Computed values

r2SCAN+rVV10 run on Mo₀.₇₅W₀.₂₅S₂/BiTeBr van der Waals heterostructure finished: E_b = 12.8 meV/Å², d_interlayer = 3.38 Å, interfacial dipole shift = 0.0315 eV
HSE06 with spin–orbit coupling run on MgS₀.₉₃₇₅Se₀.₀₆₂₅/Hg₀.₁₈₇₅Zn₀.₅₆₂₅Cd₀.₂₅S₀.₄₃₇₅Se₀.₄₃₇₅Te₀.₁₂₅ (substrate: InP(001)) finished: CBM of Hg₀.₁₈₇₅Zn₀.₅₆₂₅Cd₀.₂₅S₀.₄₃₇₅Se₀.₄₃₇₅Te₀.₁₂₅ relative to MgS₀.₉₃₇₅Se₀.₀₆₂₅ = -1.36 eV, VBM of MgS₀.₉₃₇₅Se₀.₀₆₂₅ relative to Hg₀.₁₈₇₅Zn₀.₅₆₂₅Cd₀.₂₅S₀.₄₃₇₅Se₀.₄₃₇₅Te₀.₁₂₅ = -1.34 eV, calculated band gap E_g of MgS₀.₉₃₇₅Se₀.₀₆₂₅ = 4.12 eV, calculated band gap E_g of Hg₀.₁₈₇₅Zn₀.₅₆₂₅Cd₀.₂₅S₀.₄₃₇₅Se₀.₄₃₇₅Te₀.₁₂₅ = 1.41 eV